According to DFT-HSE06, a Cr-on-Si substitution in beta-Si₃N₄ (charge -2, spin 2, about Cs symmetry, nucleus: N with 2 Si at 1.64 Å and 1 Cr at 2.00 Å, 2.0 Å from the atom with the most spin, mean of 2 alike) has a ¹⁴N isotropic hyperfine coupling constant of -1.27 MHz, an axial part b of the ¹⁴N hyperfine interaction (A∥ = a_iso + 2b) of -0.26 MHz, a ¹⁴N quadrupole coupling constant e²qQ/h of 1.17 MHz, a nuclear quadrupole coupling asymmetry η of 0.18, an atomic spin population (Voronoi partitioning) of 0.062 electrons and a PAW-sphere s spin population of the atom of -0.002 electrons.